HSE06 predicts that the BaCaSb (100) surface [P4/nmm] (12.3 Å thick) (remark: doubtful: it includes the strain energy of another functional's geometry) has a surface energy per unit area of 0.4 J/m2.

HSE06 gives the K3In2Br5 (110) surface [I4/mmm] (9.8 Å thick) a surface energy per unit area of 0.1 J/m2.

PET-MAD-S 1.6 (machine-learned potential) predicts that the LaNi2Si2 (100) surface [P4/nmm] (8.1 Å thick) has a surface energy per unit area of 1.4 J/m2.

MS-PBEl gives the (001) surface of Si3C [Cmcm] (8.3 Å film) (remark: doubtful: it includes the strain energy of another functional's geometry) a surface energy per unit area of 1.6 J/m2.

r²SCAN+rVV10 gives the Co4CuGa5 (110) surface [P4/mmm] (4.0 Å thick) (remark: doubtful: it includes the strain energy of another functional's geometry) a surface energy per unit area of 1.5 J/m2.

MACE-MPA-0 (machine-learned potential) predicts that the Ti2V2CN3 (11-20) surface [R-3m] (5.9 Å thick) has a surface energy per unit area of 2.2 J/m2.

N12 gives the Ti6Ta2Mo (0001) surface [P-3] (11.2 Å thick) (remark: doubtful: it includes the strain energy of another functional's geometry) a surface energy per unit area of 2.4 J/m2.

HSE12 predicts that the Fe2Pt2PdNi (010) surface [Cm] (5.7 Å thick) (remark: doubtful: it includes the strain energy of another functional's geometry) has a surface energy per unit area of 1.8 J/m2.